MoCl₄(OH)⁺ formation from gas-phase MoCl₅(OH) (e⁻ + MoCl₅(OH) → MoCl₄(OH)⁺ + Cl + 2e⁻); r2SCAN-D4//ωB97X-D3(BJ) (remark: not checked against measurements); thermodynamic energy threshold E_thr at 0 K: 10.38 eV
gas-phase DEA reaction IrO₂Cl + e⁻ → IrOCl + O⁻; PBE0-D3(BJ)//ωB97X-D3(BJ) (remark: not checked against measurements); thermodynamic energy threshold E_thr at 0 K: 3.40 eV
gas-phase DEA reaction SnOBr + e⁻ → SnO + Br⁻; r2SCAN-D4//ωB97X-D3(BJ) (remark: not checked against measurements); thermodynamic energy threshold E_thr at 0 K: -1.73 eV
reaction NI₂(g) + e⁻ → NI⁺(g) + I⁻(g) + e⁻; ωB97M-V//ωB97X-D3(BJ) (remark: not checked against measurements; spin-contaminated); thermodynamic energy threshold E_thr at 0 K: 8.08 eV
gas-phase dissociative ionization e⁻ + MoO(Me-amd)2 → Mo(Me-amd)2⁺ + O + 2 e⁻, Me-amd: N,N'-dimethylacetamidinato; B2GP-PLYP-D3(BJ)//ωB97X-D3(BJ) (remark: not checked against measurements); thermodynamic energy threshold E_thr at 0 K: 12.61 eV
gas-phase dissociative electron attachment e⁻ + Si(OMe)2(OEt) → Si(OMe)(OEt) + OCH3⁻; PBE0-D3(BJ)//ωB97X-D3(BJ) (remark: not checked against measurements); thermodynamic energy threshold E_thr at 0 K: 1.40 eV
gas-phase dissociative ionization e⁻ + GaMe(NHtBu) → Ga(NHtBu) + CH3⁺ + 2 e⁻; ωB97M-V//ωB97X-D3(BJ) (remark: not checked against measurements); thermodynamic energy threshold E_thr at 0 K: 10.81 eV
reaction CHF=CH(g) + e⁻ → C₂H₂(g) + F⁺(g) + 2e⁻, parent molecule: 2-fluorovinyl radical; ωB97M-V//ωB97X-D3(BJ) (remark: not checked against measurements); thermodynamic energy threshold E_thr at 0 K: 19.40 eV
gas-phase dissociative electron attachment e⁻ + B(NMe3) → B⁻ + NMe3; CCSD(T)//ωB97X-D3(BJ) (remark: not checked against measurements); thermodynamic energy threshold E_thr at 0 K: 0.66 eV
the gas-phase dissociative electron attachment e⁻ + Ga(NH2)2 → Ga(NH2) + NH2⁻; ωB97M-V//ωB97X-D3(BJ) (remark: not checked against measurements); thermodynamic energy threshold E_thr at 0 K: 0.89 eV
the gas-phase dissociative ionization e⁻ + IrH(CO)3 → IrH(CO)2⁺ + CO + 2 e⁻; ωB97M-V//ωB97X-D3(BJ) (remark: not checked against measurements); thermodynamic energy threshold E_thr at 0 K: 9.86 eV
ionizing electron–AlH(PH₃) collision producing AlH + PH₃⁺ + 2e in the gas phase; ωB97M-V//ωB97X-D3(BJ) (remark: not checked against measurements); thermodynamic energy threshold E_thr at 0 K: 10.04 eV